According to r²SCAN, the (Sb_Ge + As_Ge) complex in rutile germanium dioxide [P42/mnm, #136] (defect charge of 0) (remark: such values missed their lab check) has an initial-state shift in Ge 2p core-electron binding energy (ΔCEBE) from its perfect-crystal value, for a single atom 4.3 Å from the defect center of -0.14 eV and an initial-state shift in Ge 2p core-electron binding energy (ΔCEBE) from its perfect-crystal value, for a single atom 4.4 Å from the defect center of 0.14 eV.